Calculated properties

With r²SCAN+rVV10, we obtain for a C atom (in C4H13N2Si; bonded to 3 H and N; C-N 1.49 Å; one of 2 alike) of reacted SiH(NMe2)3 (split into C4H13N2Si (on Ga and N) and C2H6N (on Ga)) on pristine GaN (10-10) facet (coverage 1.01 × 10¹⁴ cm⁻²) (remark: other products may be lower) a d_C-H of 1.09 Å and a height relative to the topmost heavy atom of the surface before adsorption of 2.7 Å.

With r²SCAN+rVV10, we obtain for a C atom (in C5H5Mn; bonded to H, 2 C and Mn; one of 5 alike) of the adsorbed product of the step O-H* + MnCp2 → O-Mn(C5H5)* + CpH on hydroxylated α-cristobalite SiO2(101) (single silanols, 4.9 OH/nm²) (coverage 0.61 × 10¹⁴ cm⁻²) (remark: the product may have lower forms) a d_C-H of 1.08 Å, a d_C-C of 1.42 Å, a d_C-Mn of 2.37 Å and a height relative to the topmost heavy atom of the surface before adsorption of 3.2 Å.